a-HfO₂ (6.7 OH/nm²), Si atom (bonded to C and 3 Cl, and to O of the surface) of intact adsorbed SiMeCl3, coverage 0.84 per nm² | HSE06 ΔSCF on r2SCAN+rVV10 geometries (remark: not checked against measurements; one small patch, and a learned potential made the glass; at best metastable, as a reacted form is lower; a bond of the surface opens) | core-level Si 2p3/2 binding-energy shift (relative to Si bonded to C and 3 Cl in gaseous SiMeCl3): -1.91 eV